Relaxed structures from a DFT study of the etch step (*Ge)2GeI2 + I2(g) → (*Ge)GeI3 + *GeI (I2 breaking the Ge-Ge back bond; once the site has reacted with 1 HI) on Ge(111), with one H on each top Ge atom

They can include metastable forms and reference structures, such as a clean host or a free molecule. Learned potentials proposed many of the starting structures, and made any amorphous part.

A slab (Ge54H18I4), relaxed in r2SCAN+rVV10 with the first 27 atoms held:
76
Lattice="11.9997 0 0 -5.9999 10.3921 0 0 0 27.5" pbc="T T F"
H 0 0 6
H 4 0 6
H 8 0 6
H -2 3.464 6
H 2 3.464 6
H 6 3.464 6
H -4 6.928 6
H 0 6.928 6
H 4 6.928 6
Ge 0 0 7.541
Ge 4 0 7.541
Ge 8 0 7.541
Ge -2 3.464 7.541
Ge 2 3.464 7.541
Ge 6 3.464 7.541
Ge -4 6.928 7.541
Ge 0 6.928 7.541
Ge 4 6.928 7.541
Ge 0 2.309 8.358
Ge 4 2.309 8.358
Ge 8 2.309 8.358
Ge -2 5.773 8.358
Ge 2 5.773 8.358
Ge 6 5.773 8.358
Ge -4 9.237 8.358
Ge 0 9.237 8.358
Ge 4 9.237 8.358
Ge -0.03 9.254 10.736
Ge 0.009 2.308 10.793
Ge 8.02 2.311 10.787
Ge 3.982 2.351 10.81
Ge -1.986 5.753 10.791
Ge 2.006 5.78 10.808
Ge 6.01 5.762 10.824
Ge -4.037 9.218 10.809
Ge 4.003 9.23 10.805
Ge 5.993 1.162 11.509
Ge -2 8.078 11.531
Ge 1.955 8.114 11.529
Ge 2.004 1.14 11.603
Ge 10.018 1.147 11.615
Ge 0.02 4.609 11.633
Ge 8.019 4.609 11.638
Ge 4.009 4.666 11.731
Ge 5.97 8.044 11.721
Ge 6.02 1.108 13.899
Ge -1.907 8.078 13.929
Ge 1.919 8.154 13.938
Ge 2.032 1.113 14.033
Ge 10.042 1.144 14.056
Ge 0.048 4.595 14.082
Ge 8.053 4.592 14.084
Ge 4.053 4.528 14.246
H 3.257 7.417 14.214
Ge 6.127 8.059 14.226
Ge 8.001 0.034 14.769
Ge 6.096 3.322 14.824
Ge -3.805 6.918 14.83
Ge 0.031 6.92 14.802
Ge -1.942 10.359 14.765
Ge 0.036 0.006 14.901
Ge -1.948 3.441 14.87
Ge 2.007 3.383 14.904
Ge 4.656 6.563 15.604
H 7.873 0.105 16.295
H 6.16 3.039 16.326
H -3.586 6.989 16.343
H -0.049 7.02 16.328
H -1.876 10.336 16.302
H 0.049 0.092 16.438
H 1.955 3.265 16.431
H -1.953 3.431 16.408
I 3.049 7.808 17.292
I 6.061 5.685 17.63
I 1.396 5.31 18.553
I -0.112 3.142 19.279

A slab (Ge54H18I4), relaxed in r2SCAN+rVV10 with the first 27 atoms held:
76
Lattice="11.9997 0 0 -5.9999 10.3921 0 0 0 27.5" pbc="T T F"
H 0 0 6
H 4 0 6
H 8 0 6
H -2 3.464 6
H 2 3.464 6
H 6 3.464 6
H -4 6.928 6
H 0 6.928 6
H 4 6.928 6
Ge 0 0 7.541
Ge 4 0 7.541
Ge 8 0 7.541
Ge -2 3.464 7.541
Ge 2 3.464 7.541
Ge 6 3.464 7.541
Ge -4 6.928 7.541
Ge 0 6.928 7.541
Ge 4 6.928 7.541
Ge 0 2.309 8.358
Ge 4 2.309 8.358
Ge 8 2.309 8.358
Ge -2 5.773 8.358
Ge 2 5.773 8.358
Ge 6 5.773 8.358
Ge -4 9.237 8.358
Ge 0 9.237 8.358
Ge 4 9.237 8.358
Ge -0.029 9.255 10.737
Ge 0.006 2.304 10.792
Ge 4.003 2.349 10.808
Ge 8.023 2.306 10.792
Ge -1.991 5.756 10.788
Ge 2.01 5.774 10.805
Ge 6.015 5.769 10.824
Ge -4.046 9.231 10.809
Ge 3.998 9.228 10.807
Ge 6.006 1.154 11.54
Ge -2.011 8.086 11.51
Ge 1.951 8.105 11.531
Ge 10.018 1.141 11.631
Ge 2.017 1.16 11.593
Ge 0.016 4.608 11.615
Ge 8.018 4.606 11.639
Ge 4.02 4.663 11.721
Ge 5.962 8.049 11.731
Ge 6.052 1.069 13.942
Ge -1.957 8.091 13.901
Ge 1.897 8.115 13.94
Ge 2.054 1.151 14.018
Ge 10.049 1.123 14.079
Ge 0.034 4.59 14.056
Ge 8.048 4.585 14.086
Ge 4.085 4.516 14.227
H 3.199 7.316 14.219
Ge 6.101 8.081 14.245
Ge 6.107 3.296 14.834
Ge -3.834 6.915 14.826
Ge -0.035 6.913 14.768
Ge -1.95 10.36 14.771
Ge 2.032 10.365 14.81
Ge 0.083 0.035 14.891
Ge -1.951 3.43 14.865
Ge 2.013 3.427 14.902
Ge 4.641 6.537 15.607
H 6.157 3.079 16.348
H -3.558 7.001 16.328
H -0.164 6.989 16.294
H -1.927 10.32 16.309
H 1.919 10.376 16.339
H 0.184 0.153 16.412
H -1.941 3.435 16.403
H 1.942 3.362 16.437
I 2.736 7.262 17.294
I 6.104 5.767 17.634
I 4.282 9.83 18.538
I -0.321 1.697 19.213

A slab (Ge54H18I4), relaxed in r2SCAN+rVV10 with the first 27 atoms held:
76
Lattice="11.9997 0 0 -5.9999 10.3921 0 0 0 27.5" pbc="T T F"
H 0 0 6
H 4 0 6
H 8 0 6
H -2 3.464 6
H 2 3.464 6
H 6 3.464 6
H -4 6.928 6
H 0 6.928 6
H 4 6.928 6
Ge 0 0 7.541
Ge 4 0 7.541
Ge 8 0 7.541
Ge -2 3.464 7.541
Ge 2 3.464 7.541
Ge 6 3.464 7.541
Ge -4 6.928 7.541
Ge 0 6.928 7.541
Ge 4 6.928 7.541
Ge 0 2.309 8.358
Ge 4 2.309 8.358
Ge 8 2.309 8.358
Ge -2 5.773 8.358
Ge 2 5.773 8.358
Ge 6 5.773 8.358
Ge -4 9.237 8.358
Ge 0 9.237 8.358
Ge 4 9.237 8.358
Ge 0 2.29 10.797
Ge 4.001 2.268 10.799
Ge 8.039 2.305 10.795
Ge -2.001 5.772 10.799
Ge 1.976 5.774 10.785
Ge 6.021 5.913 10.799
Ge -4.126 9.148 10.807
Ge 4.12 9.148 10.799
Ge -0.019 9.217 10.777
Ge 4.033 4.663 11.531
Ge 2.014 8.109 11.523
Ge 1.997 1.099 11.579
Ge 6.03 1.148 11.573
Ge 10.019 1.081 11.591
Ge -0.006 4.599 11.608
Ge 7.965 4.634 11.577
Ge -2.047 8.099 11.591
Ge 5.994 8.068 12.065
Ge 4.014 4.353 13.917
Ge 1.995 8.045 13.928
Ge 2.08 1.132 14.011
Ge 6.067 1.101 13.996
Ge 10.015 1.089 14.037
Ge -0.032 4.607 14.045
Ge 7.998 4.624 14.017
Ge -1.94 8.085 14.03
H 3.273 7.278 14.309
Ge 4.076 0.004 14.839
Ge 6.044 3.43 14.844
Ge 9.98 3.415 14.828
Ge 1.976 3.474 14.845
Ge 0.048 6.918 14.816
Ge 2.041 10.307 14.834
Ge 0.061 0.288 15.124
Ge -3.695 6.789 15.121
Ge 6.634 8.408 15.954
H 4.116 0.041 16.372
H 2.075 3.436 16.379
H 5.961 3.41 16.378
H 9.973 3.429 16.368
H 0.059 6.946 16.352
H 1.972 10.282 16.366
H 0.076 1.028 16.475
H -3.093 6.385 16.485
I 4.562 7.079 16.897
I -4.205 9.068 18.16
I 9.869 0.685 18.688
I 1.316 7.992 19.091
Ge 3.837 8.581 19.449

A slab (Ge54H18I4), relaxed in r2SCAN+rVV10 with the first 27 atoms held:
76
Lattice="11.9997 0 0 -5.9999 10.3921 0 0 0 27.5" pbc="T T F"
H 0 0 6
H 4 0 6
H 8 0 6
H -2 3.464 6
H 2 3.464 6
H 6 3.464 6
H -4 6.928 6
H 0 6.928 6
H 4 6.928 6
Ge 0 0 7.541
Ge 4 0 7.541
Ge 8 0 7.541
Ge -2 3.464 7.541
Ge 2 3.464 7.541
Ge 6 3.464 7.541
Ge -4 6.928 7.541
Ge 0 6.928 7.541
Ge 4 6.928 7.541
Ge 0 2.309 8.358
Ge 4 2.309 8.358
Ge 8 2.309 8.358
Ge -2 5.773 8.358
Ge 2 5.773 8.358
Ge 6 5.773 8.358
Ge -4 9.237 8.358
Ge 0 9.237 8.358
Ge 4 9.237 8.358
Ge 0.002 2.295 10.795
Ge 3.992 2.272 10.806
Ge 8.026 2.31 10.794
Ge -2.007 5.772 10.798
Ge 1.974 5.782 10.786
Ge 6.024 5.912 10.803
Ge 4.124 9.149 10.796
Ge -4.124 9.151 10.807
Ge -0.014 9.224 10.772
Ge 4.028 4.67 11.53
Ge 2.02 8.116 11.525
Ge 1.989 1.093 11.59
Ge 6.023 1.146 11.578
Ge 10.013 1.086 11.564
Ge -0.008 4.605 11.601
Ge 7.965 4.632 11.591
Ge -2.037 8.101 11.573
Ge 5.999 8.069 12.062
Ge 4.009 4.319 13.909
Ge 2.003 8.077 13.934
Ge 2.049 1.114 14.033
Ge 6.044 1.113 14.004
Ge 10.005 1.103 14
Ge -0.025 4.611 14.036
Ge 7.993 4.614 14.035
Ge -1.921 8.092 14.005
H 3.305 7.365 14.339
Ge 9.991 3.417 14.82
Ge 1.963 3.457 14.845
Ge 0.064 6.924 14.806
Ge 2.033 10.342 14.823
Ge -1.94 10.386 14.846
Ge 6.033 3.419 14.857
Ge 0.01 0.237 15.107
Ge -3.651 6.786 15.098
Ge 6.605 8.333 15.879
H 0.063 6.957 16.345
H 4.094 0.008 16.38
H 2.066 3.443 16.377
H 5.902 3.378 16.382
H 10.004 3.403 16.358
H 2.017 10.334 16.361
H -0.031 0.919 16.493
H -3.035 6.426 16.463
I 4.648 6.731 16.716
I -4.392 8.982 18.17
I 7.831 4.428 18.633
I 3.896 3.655 19.008
Ge 5.614 5.622 19.32

A slab (Ge54H18I4), relaxed in r2SCAN+rVV10 with the first 27 atoms held:
76
Lattice="11.9997 0 0 -5.9999 10.3921 0 0 0 27.5" pbc="T T F"
H 0 0 6
H 4 0 6
H 8 0 6
H -2 3.464 6
H 2 3.464 6
H 6 3.464 6
H -4 6.928 6
H 0 6.928 6
H 4 6.928 6
Ge 0 0 7.541
Ge 4 0 7.541
Ge 8 0 7.541
Ge -2 3.464 7.541
Ge 2 3.464 7.541
Ge 6 3.464 7.541
Ge -4 6.928 7.541
Ge 0 6.928 7.541
Ge 4 6.928 7.541
Ge 0 2.309 8.358
Ge 4 2.309 8.358
Ge 8 2.309 8.358
Ge -2 5.773 8.358
Ge 2 5.773 8.358
Ge 6 5.773 8.358
Ge -4 9.237 8.358
Ge 0 9.237 8.358
Ge 4 9.237 8.358
Ge -0.001 2.304 10.792
Ge 4.008 2.328 10.807
Ge 8.032 2.309 10.784
Ge -2.009 5.763 10.8
Ge 1.992 5.77 10.807
Ge 6.008 5.928 10.816
Ge 4.111 9.148 10.802
Ge -4.13 9.156 10.79
Ge -0.028 9.192 10.769
Ge 2.011 1.108 11.505
Ge 6.02 1.127 11.486
Ge 2.011 8.1 11.544
Ge 10.016 1.088 11.564
Ge -0.005 4.607 11.616
Ge 7.954 4.636 11.574
Ge -2.069 8.086 11.579
Ge 4.045 4.701 11.653
Ge 6.001 8.093 12.064
Ge 6.072 1.006 13.872
Ge 2.118 1.142 13.906
Ge 10.014 1.094 14.003
Ge 7.958 4.565 14.014
Ge 1.958 8.023 13.964
Ge -2.028 8.052 14.025
Ge -0.025 4.594 14.061
Ge 4.048 4.401 14.15
H 3.201 7.216 14.401
Ge 6.078 3.239 14.795
Ge 1.962 3.388 14.818
Ge 9.975 3.411 14.821
Ge -0.024 6.912 14.825
Ge 2.038 10.302 14.794
Ge -1.925 10.373 14.771
Ge 0.117 0.374 15.032
Ge -3.787 6.73 15.143
Ge 6.708 8.566 15.94
H 7.906 0.002 16.324
H 4.153 0.106 16.296
H 1.95 3.149 16.331
H 6.13 3.05 16.313
H 0.101 1.115 16.392
H 9.953 3.401 16.362
H -0.038 6.978 16.359
H -3.167 6.378 16.511
Ge 4.165 5.612 16.73
I 4.299 8.299 17.136
I -3.987 9.184 18.074
I 2.087 5.353 18.267
I 6.131 5.082 18.351
